Computed values

Li2LuYSe4 (space group P2/m) by r²SCAN → formation energy -1.94 eV per atom
ZnPtTi (space group P4/nmm) by HSE → formation energy -0.62 eV per atom
Pd₂Si₃ (space group P6₃/mmc) by rev-vdW-DF2 → formation energy -0.25 eV per atom
Zn₂MgS₃ (space group P3m1) by PET-OMAD-S (machine-learned potential) → formation energy -1.01 eV per atom
ZnIrBa₂N (space group P4/mmm) by HSE (remark: doubtful: it includes the strain energy of another functional's geometry) → formation energy -0.42 eV per atom
BaGeF6 (space group Fm-3m) by revTPSS → formation energy -3.08 eV per atom
MoWSi₂ (space group P2₁/m) by r2SCAN+SOC → formation energy -0.19 eV per atom
Zr₃HfGe₂N₂ (space group P3m1) by GGA-PBEsol → formation energy -1.30 eV per atom